OsSb4 in C2/m, #12; r²SCAN; volume per atom: 26.7 Å³ per atom
ScInTe3 in R3m, bands: hse06, direction: fastest, kelvin: 300, field: 100, length: 50; ensemble Monte Carlo (on r2SCAN's valleys corrected by HSE06); peak electron drift velocity: 0.523 10⁷ cm/s; field required for 90% of maximum electron velocity: 62 kV/cm; (v_peak − vd(2E_peak))/v_peak for electrons: 14 %; electron drift velocity at 100 kV/cm: 0.52 10⁷ cm/s; mean electron energy ⟨E⟩ (F = 100 kV/cm): 0.122 eV; average electron velocity over the first 50 nm at 100 kV/cm: 0.57 10⁷ cm/s
NaCaPt4 in F-43m, #216; r²SCAN; volume per atom: 18.1 Å³ per atom
Hf3SnO8 in P2, #3; TASK; calculated Eg,dir^TASK − Eg,fund^TASK: 0.11 eV